Simulation summary

Within SevenNet-l3i5 (machine-learned potential), an Al atom occupying a Ge lattice site (site 5 of 5) in monoclinic GeC (Cm, No. 8) (1 of 15 replaced) is found to have a substitution energy E_sub of -0.47 eV. Within optB88-vdW, Hf substituting for Y in YB6 (Pm-3m) (1 in 8) (remark: doubtful: it includes the strain energy of another functional's geometry) is found to have a substitution energy E_sub of 2.83 eV. S substituting for I in AgO4I (I-42m) (1 in 4) was studied in PBE+D3(BJ) (remark: doubtful), where its total spin moment per cell equals 0.999 μ_B and its largest atomic spin magnetic moment equals 0.136 μ_B. the rhombohedral Cs3RbBr2I2(10-10) surface (R-3m, No. 166) (7.4 Å slab) was studied in PBEsol, where its electron affinity (EA) equals 1.75 eV. the trigonal SnGe3(11-20) surface (P3m1, No. 156) (slab thickness 6.3 Å, H-passivated) was studied in LDA, where its electron affinity (EA) equals 3.20 eV. Within r2SCAN, wurtzite ZnSe (P63mc) is found to have a unit-cell parameter a of 3.999 Å, a c lattice constant of 6.571 Å, a mass per unit volume of 5.267 g/cm³, a mean distance to the closest neighbouring atom of 2.453 Å and a minimum nearest-neighbour distance of 2.453 Å. Experimentally, ZnSe (P63mc) has a = 4, c = 6.54 Å (wurtzite, 300 K) and a density of 5.26 g/cm³ (wurtzite, 300 K). the cubic In(111) surface (Im-3m, No. 229) (18.7 Å slab) was studied in r2SCAN+rVV10 (remark: doubtful: it includes the strain energy of another functional's geometry), where its γ_surf equals 0.42 J/m^2. Measurements on In (I4/mmm) find a mean surface energy of 0.6 J/m². The (100) surface of HfZrSi2 (Pmn21) (3.8 Å film) was studied in PBEsol (remark: doubtful), where its density of states within about 0.2 eV of the Fermi energy equals 0.559 states/eV per atom. Within PET-OMAD-S+D3(BJ) (machine-learned potential), the neutral C interstitial in t-Te (pure-element reservoirs, 27-atom supercell) (remark: doubtful) is found to have a formation energy E_f of 3.67 eV. RuIrCo3 (I4mm) was studied in MACE-MPA-0 (machine-learned potential), where its volume equals 12.4 Å3/atom. Within SevenNet-0 (machine-learned potential), monoclinic ZnCdTe2 (Pm, No. 6) is found to have a volume of 32.8 Å3/atom. Within PBE, a (110)-oriented film of ZnTe (approx. thickness 9 Å, S instead of the outermost Te) is found to have an E_vac − E_VBM of 5.47 eV. A Sc atom occupying a Zr lattice site in C15 ZrV2 (Fd-3m, No. 227) (1 of 8 replaced) was studied in PBEsol, where its substitution energy E_sub equals 0.72 eV. GaAl5Sb2As4 (Pmm2) was studied in PBE, where its average electron effective mass equals 0.09 mₑ. Within PBE, WIrO4 (Cmmm) is found to have a density of states within about 0.2 eV of the Fermi energy of 0.270 states/eV per atom. The (10-10) surface of Mg3SeTe2 (P63mc) (3.9 Å film) was studied in HSE06@PBE, where its E_vac − E_VBM equals 6.20 eV. A Se atom occupying an As lattice site (site 3 of 3) in rhombohedral Al5PAs3Sb (R3m, No. 160) (1 of 12 replaced) was studied in PBE, where its theoretical width of the largest electronic gap close to EF equals 0.229 eV and its theoretical energy separation between the highest filled and lowest empty states equals 0.000 eV. the cubic TaB(001) surface (Fm-3m, No. 225) (18.4 Å slab) was studied in PBE, where its electron work function equals 4.81 eV. Experiment gives TaB (Cmcm) a work function of 2.89 eV. Within r2SCAN, a sheet of Sn3ZnO4 is found to have a theoretical band gap of 2.95 eV. Within PBE+D3(BJ), the orthorhombic CsNa2BO3(100) surface (Pmmn, No. 59) (8.8 Å slab) is found to have an E_vac − E_VBM of 3.97 eV. Within MACE-MPA-0 (machine-learned potential), trigonal Ag2In3 (P-3m1, No. 164) (remark: without LO-TO splitting) is found to have an ω_max(Γ) of 129 cm⁻¹. rhombohedral ScAlO3 (R-3c, No. 167) was studied in MACE-MPA-0 (machine-learned potential), where its largest normal-mode wavenumber at the simulation cell's Brillouin-zone center equals 731.5 cm⁻¹. Within PBE, the tetragonal YNi2B2C(100) surface (I4/mmm, No. 139) (5.3 Å slab) is found to have a mean distance to the closest neighbouring atom of 1.833 Å, a film thickness measured between the outermost atomic centers of 3.739 Å and a minimum nearest-neighbour distance of 1.451 Å. orthorhombic Ti2NbCN2 (Immm, No. 71) was studied in SevenNet-l3i5 (machine-learned potential) (remark: without LO-TO splitting), where its ω_max(Γ) equals 677 cm⁻¹.